Computed values

MACE-MPA-0 (machine-learned potential) run on Cu2Sb-type manganese aluminum germanide, +2% biaxial strain in the (110) plane, other dimensions held finished: lowest Γ-point phonon frequency excluding acoustic modes (imaginary reported as negative) = 114.4 cm-1
PET-OMAD-S (machine-learned potential) run on InRhHf₄ in P4/mmm, +2.4% biaxial strain in the (001) plane, other dimensions held finished: lowest Γ-point phonon frequency excluding acoustic modes (imaginary reported as negative) = 51.27 cm-1
PET-OMat-S (machine-learned potential) run on AuNa₂H₅ in I4mm finished: lowest Γ-point phonon frequency excluding acoustic modes (imaginary reported as negative) = 101.9 cm-1
DFT (PBEsol) run on Fr6H2BrCl3 in Cm, -1.5% biaxial strain in the (100) plane finished: lowest Γ-point phonon frequency excluding acoustic modes (imaginary reported as negative) = 21.19 cm-1, mean clamped-ion dielectric constant = 2.926, n_avg (long-wavelength limit, mean over directions) = 1.711
hybrid DFT (HSE06) run on In₂Zr₃Lu in P-3m1 finished: lowest Γ-point phonon frequency excluding acoustic modes (imaginary reported as negative) = 71.64 cm-1
DFT (r2SCAN) run on TlNa₂PO₄ in Imm2 finished: lowest Γ-point phonon frequency excluding acoustic modes (imaginary reported as negative) = -110.3 cm-1, mean clamped-ion dielectric constant = 3.116, n_avg (long-wavelength limit, mean over directions) = 1.765
rVV10 run on SrThBr6 in C2/m, on the lattice of CaThBr6 finished: lowest Γ-point phonon frequency excluding acoustic modes (imaginary reported as negative) = 16.97 cm-1
DFT (PBEsol) run on SnGa₄As₂Se in I-42m finished: lowest Γ-point phonon frequency excluding acoustic modes (imaginary reported as negative) = 60.47 cm-1
HSE06+D3 run on phosphonium bromide in P4/nmm, +4.5% shear strain between [100] and [001] finished: lowest Γ-point phonon frequency excluding acoustic modes (imaginary reported as negative) = 61.00 cm-1
DFT (r2SCAN) run on CsLiZnTe2 in I-4m2 finished: lowest Γ-point phonon frequency excluding acoustic modes (imaginary reported as negative) = 52.77 cm-1, mean phonon thermal conductivity κph at a temperature of 300 K = 1.498 W m⁻¹ K⁻¹, κ_lat ⊥ c at 300 K = 1.816 W m⁻¹ K⁻¹, c-axis phonon thermal conductivity κph at T = 300 K = 0.861 W m⁻¹ K⁻¹, isotropic average of the lattice thermal conductivity tensor at 300 K in the absence of isotopic disorder = 1.530 W m⁻¹ K⁻¹
SevenNet-0 (machine-learned potential) run on TiNbC2 in R3m, on the lattice of TiCrC2 finished: lowest Γ-point phonon frequency excluding acoustic modes (imaginary reported as negative) = 195.7 cm-1
DFT (PBEsol) run on Pd₂Zr₃Hf in P4mm, at 2 GPa finished: lowest Γ-point phonon frequency excluding acoustic modes (imaginary reported as negative) = 73.71 cm-1
rev-vdW-DF2 run on ZrY₂P₃ in I4/mmm finished: lowest Γ-point phonon frequency excluding acoustic modes (imaginary reported as negative) = 103.7 cm-1
optB88-vdW run on KInO2 in R-3m, on the lattice of KLuO2 finished: lowest Γ-point phonon frequency excluding acoustic modes (imaginary reported as negative) = 109.0 cm-1
DFT (PBEsol) run on alpha-germanium telluride, +1% biaxial strain in the (0001) plane finished: lowest Γ-point phonon frequency excluding acoustic modes (imaginary reported as negative) = 61.92 cm-1, c-axis phonon thermal conductivity κph at T = 300 K = 3.132 W m⁻¹ K⁻¹; vs experiment: unstrained GeTe (R3m): thermal conductivity = 7 W/(m K) (300 K)
DFT (PBEsol) run on AlMoTi₂ in Ama2 finished: lowest Γ-point phonon frequency excluding acoustic modes (imaginary reported as negative) = 89.29 cm-1
DFT (r2SCAN) run on Cs3Au2I in Immm finished: lowest Γ-point phonon frequency excluding acoustic modes (imaginary reported as negative) = 25.20 cm-1
MACE-MPA-0 (machine-learned potential) run on MnFe3 in Pm-3m finished: lowest Γ-point phonon frequency excluding acoustic modes (imaginary reported as negative) = 131.2 cm-1
DFT (r2SCAN) run on Ga₅P₂AsSb₂ in R3m finished: lowest Γ-point phonon frequency excluding acoustic modes (imaginary reported as negative) = 38.53 cm-1, mean phonon thermal conductivity κph at a temperature of 300 K = 19.44 W m⁻¹ K⁻¹, κ_lat ⊥ c at 300 K = 22.49 W m⁻¹ K⁻¹, c-axis phonon thermal conductivity κph at T = 300 K = 13.35 W m⁻¹ K⁻¹, isotropic average of the lattice thermal conductivity tensor at 300 K in the absence of isotopic disorder = 19.91 W m⁻¹ K⁻¹
hybrid DFT (HSE06) run on Pb₂Mg₂Sr in I4/mmm finished: lowest Γ-point phonon frequency excluding acoustic modes (imaginary reported as negative) = 41.03 cm-1
DFT (PBEsol) run on lithium telluride in P6₃/mmc finished: lowest Γ-point phonon frequency excluding acoustic modes (imaginary reported as negative) = 57.64 cm-1, mean phonon thermal conductivity κph at a temperature of 300 K = 4.620 W m⁻¹ K⁻¹, κ_lat ⊥ c at 300 K = 4.120 W m⁻¹ K⁻¹, c-axis phonon thermal conductivity κph at T = 300 K = 5.621 W m⁻¹ K⁻¹, isotropic average of the lattice thermal conductivity tensor at 300 K in the absence of isotopic disorder = 4.728 W m⁻¹ K⁻¹
SevenNet-0 (machine-learned potential) run on V3Mo5 in P4/mmm, -0.5% biaxial strain in the (001) plane finished: lowest Γ-point phonon frequency excluding acoustic modes (imaginary reported as negative) = 46.59 cm-1
hybrid DFT (HSE06) run on CrWZr₄ in P4/mmm, on the lattice of Ta4WCr (remark: doubtful) finished: lowest Γ-point phonon frequency excluding acoustic modes (imaginary reported as negative) = 70.51 cm-1
r2SCAN+rVV10 run on boron nitride in P-6m2, -1.5% uniaxial strain along [1-100] finished: lowest Γ-point phonon frequency excluding acoustic modes (imaginary reported as negative) = 51.09 cm-1
PET-OMat-S (machine-learned potential) run on Co₂YMg₂ in I4/mmm finished: lowest Γ-point phonon frequency excluding acoustic modes (imaginary reported as negative) = 113.5 cm-1
HSE06+D3 run on chlorotrifluoromethane in Cmc2₁, at 2 GPa finished: lowest Γ-point phonon frequency excluding acoustic modes (imaginary reported as negative) = 44.67 cm-1
PET-MAD-S 1.6 (machine-learned potential) run on HfCaP in P4/nmm finished: lowest Γ-point phonon frequency excluding acoustic modes (imaginary reported as negative) = 131.1 cm-1
DFT (r2SCAN) run on In3VSe4 in I-43m finished: lowest Γ-point phonon frequency excluding acoustic modes (imaginary reported as negative) = 29.12 cm-1
hybrid DFT (HSE06) run on InLuY₂Mg₂ in P-3m1, -0.75% biaxial strain in the (0001) plane finished: lowest Γ-point phonon frequency excluding acoustic modes (imaginary reported as negative) = 79.81 cm-1
DFT (r2SCAN) run on YCuMg5 in P4/mmm finished: lowest Γ-point phonon frequency excluding acoustic modes (imaginary reported as negative) = 105.2 cm-1
HSE06+D3 run on Al2SeSBr2 in P-1 finished: lowest Γ-point phonon frequency excluding acoustic modes (imaginary reported as negative) = 37.83 cm-1
r2SCAN+rVV10 run on Ti2SSe3 in P-1 finished: lowest Γ-point phonon frequency excluding acoustic modes (imaginary reported as negative) = 54.30 cm-1